First-principles data

crystal  case  functional  remark  initial-state O 1s core-level binding energy shift relative to the O average in the defect-free film [eV]  change in the atom's initial-state O 1s binding energy on introducing the defect [eV]
a-In–Ga–Zn–O with cation ratio In:Ga:Zn = 3:1:2  O atom (bonded to 3 In and 1 Zn; 3.35 Å from the defect) at an O vacancy (charge 0; the missing O was bonded to 2 In, 1 Ga and 1 Zn; nearest metals In at 1.7 Å, Ga at 1.8 Å, In at 2.7 Å, Zn at 2.7 Å and Ga at 3.6 Å)  r2SCAN meta-GGA  not checked against measurements; a learned potential made the glass; with the core hole its sign may differ  -0.34  -0.26
Ga₂O₃ (amorphous)  O atom (bonded to 3 Ga; 3.75 Å from the defect) at an O vacancy holding two H (charge +2; as one H on metal and a hydroxyl; the missing O was bonded to 3 Ga; nearest metals Ga at 1.7 Å, Ga at 2.1 Å, Ga at 2.9 Å, Ga at 3.3 Å and Ga at 3.4 Å)  r2SCAN meta-GGA  not checked against measurements; a learned potential made the glass; without the cell's charged background, about 0.2 eV higher per unit of positive charge; with the core hole its sign may differ  -0.28  0.11
a-In–Ga–Zn–O with cation ratio In:Ga:Zn = 3:1:1  O atom (bonded to 2 In and 2 Zn; 3.47 Å from the defect) at interstitial H (charge +1; as a hydroxyl; nearest metals In at 2.6 Å, In at 2.6 Å, In at 2.6 Å, Ga at 2.7 Å and In at 2.8 Å)  r2SCAN meta-GGA  not checked against measurements; a learned potential made the glass; includes a lasting rearrangement of the glass; without the cell's charged background, about 0.2 eV higher per unit of positive charge; with the core hole its sign may differ  0.07  0.24
amorphous InZnO_x (In/Zn = 2/1)  O atom (bonded to 3 In and 1 Zn; 3.61 Å from the defect) at an O vacancy with one H 2.5 Å away (charge -1; as H on metal; the missing O was bonded to 4 In; the metals nearest to the vacant site are In at 1.6 Å, In at 1.9 Å, In at 2.4 Å, In at 2.6 Å and Zn at 3.6 Å)  r2SCAN meta-GGA  not checked against measurements; a learned potential made the glass; it may ionize in a larger cell; metals trap two of the electrons, and in HSE06 such forms are almost never as stable as charge +1; without the cell's charged background, about 0.2 eV higher per unit of positive charge; with the core hole its sign may differ  0.05  -0.07
amorphous InGaO_x (In/Ga = 1/2)  O atom (bonded to 2 In and 2 Ga; to 2 In and 1 Ga without the defect; 3.80 Å from the defect) at an O vacancy holding two H (charge +2; as one H on metal and a hydroxyl; the missing O was bonded to 3 Ga; nearest metals Ga at 1.8 Å, Ga at 2.3 Å, Ga at 2.7 Å, Ga at 3.0 Å and Ga at 3.0 Å)  r2SCAN meta-GGA  not checked against measurements; a learned potential made the glass; without the cell's charged background, about 0.2 eV higher per unit of positive charge; with the core hole its sign may differ  0.08  0.39
amorphous In-Zn oxide (In:Zn = 1:3)  O atom (bonded to 1 In and 3 Zn; 3.37 Å from the defect) at an O vacancy (charge +2; the missing O was bonded to 4 Zn; nearest metals Zn at 1.9 Å, Zn at 2.1 Å, Zn at 2.4 Å, Zn at 2.9 Å and Zn at 2.9 Å)  r2SCAN meta-GGA  not checked against measurements; a learned potential made the glass; without the cell's charged background, about 0.2 eV higher per unit of positive charge; with the core hole its sign may differ  0.24  0.15
a-In–Ga–Zn–O with cation ratio In:Ga:Zn = 4:1:1  O atom (bonded to 3 In; 3.22 Å from the defect) at an O vacancy (charge 0; the missing O was bonded to 4 In; nearest metals In at 2.0 Å, In at 2.1 Å, In at 2.5 Å, In at 2.7 Å and Ga at 3.4 Å)  r2SCAN meta-GGA  not checked against measurements; a learned potential made the glass; with the core hole its sign may differ  0.02  0.06
amorphous InGaO_x (In/Ga = 3/1)  O atom (bonded to 3 In and 1 Ga; 2.37 Å from the defect) at interstitial H (charge +1; as a hydroxyl; nearest metals In at 2.4 Å, In at 2.6 Å, Ga at 2.8 Å, In at 2.8 Å and In at 3.0 Å)  r2SCAN meta-GGA  not checked against measurements; a learned potential made the glass; includes a lasting rearrangement of the glass; without the cell's charged background, about 0.2 eV higher per unit of positive charge; with the core hole its sign may differ  0.00  0.09
InGaZnO₄ (amorphous)  O atom (bonded to 2 In, 1 Ga and 1 Zn; 3.78 Å from the defect) at an O vacancy holding one H (charge -1; as H on metal; the missing O was bonded to 1 In, 2 Ga and 1 Zn; nearest metals Ga at 1.5 Å, Zn at 1.7 Å, In at 2.4 Å, Ga at 2.5 Å and Ga at 2.9 Å)  r2SCAN meta-GGA  not checked against measurements; a learned potential made the glass; it may ionize in a larger cell; metals trap two of the electrons, and in HSE06 such forms are almost never as stable as charge +1; without the cell's charged background, about 0.2 eV higher per unit of positive charge; with the core hole its sign may differ  0.10  -0.03
amorphous In-Ga-Zn oxide (In:Ga:Zn = 2:3:1)  O atom (bonded to 1 In and 2 Ga; 2.70 Å from the defect) at an O vacancy holding one H (charge +1; as H on metal; the missing O was bonded to 2 In and 2 Ga; nearest metals Ga at 1.9 Å, In at 2.3 Å, Ga at 2.5 Å, In at 2.8 Å and Ga at 3.6 Å)  r2SCAN meta-GGA  not checked against measurements; a learned potential made the glass; without the cell's charged background, about 0.2 eV higher per unit of positive charge; with the core hole its sign may differ  0.48  0.11
amorphous Ga-Zn oxide (Ga:Zn = 2:1)  O atom (bonded to 3 Ga; 3.39 Å from the defect) at an O vacancy holding one H (charge +1; as H on metal; the missing O was bonded to 3 Ga; nearest metals Ga at 1.8 Å, Ga at 1.9 Å, Ga at 2.9 Å, Ga at 3.5 Å and Zn at 3.5 Å)  r2SCAN meta-GGA  not checked against measurements; a learned potential made the glass; without the cell's charged background, about 0.2 eV higher per unit of positive charge; with the core hole its sign may differ  -0.44  0.07
amorphous InGaO_x (In/Ga = 2/1)  O atom (bonded to 4 In; 2.92 Å from the defect) at interstitial H (charge +1; as a hydroxyl; nearest metals In at 2.6 Å, In at 2.8 Å, In at 2.8 Å, Ga at 3.3 Å and In at 3.6 Å)  r2SCAN meta-GGA  not checked against measurements; a learned potential made the glass; without the cell's charged background, about 0.2 eV higher per unit of positive charge; with the core hole its sign may differ  -0.33  -0.10